First-principles data

## B9F8Y8 (Amm2)
r2SCAN+rVV10 results
median-to-maximum ratio of the plasma frequencies along the three principal axes: 0.55

## Ca2O3Sc (C2/m)
r2SCAN results
median-to-maximum ratio of the plasma frequencies along the three principal axes: 1
⟨ε_2^inter⟩ (λ = 800–2500 nm): 1.0
average C_abs/V of a small sphere in water (λ = 700–1350 nm): 45.8 μm² per μm³
average C_abs/V of a small sphere in water (λ = 400–700 nm): 21.2 μm² per μm³

## AlB2-type BaGa2
r2SCAN+rVV10 results
median-to-maximum ratio of the plasma frequencies along the three principal axes: 1

## BaCu2Ga (P6_3/mmc)
r2SCAN+rVV10 results
median-to-maximum ratio of the plasma frequencies along the three principal axes: 1